DFT results

| Crystal | Symmetry | Method | Remark | Result |
|---|---|---|---|---|
| CrVZrN3 | P3m1 | PET-OMat-S (machine-learned potential) | - | shear modulus (Hill average) 119.6 GPa; Young's modulus (Hill average) 304.9 GPa; elastic constant C11 384.3 GPa; elastic constant C12 119.7 GPa; elastic constant C13 172.9 GPa; elastic constant C33 325.5 GPa |
| FeAu5 | Cmmm | PET-OMat-S (machine-learned potential) | not the ground state | shear modulus (Hill average) 18.05 GPa; Young's modulus (Hill average) 51.81 GPa; Poisson's ratio (Hill average) 0.435; longitudinal speed of sound in a polycrystal 3.061 km/s; transverse speed of sound in a polycrystal 1.037 km/s; elastic Debye temperature 136.2 K |